First-principles data

- YAG (Al₅Y₃O₁₂) (space group Ia-3d, no. 230), interstitial silver: r²SCAN (remark: this charge state isn't settled) Bader charge of the Ag atom (defect charge +4) 1.12 e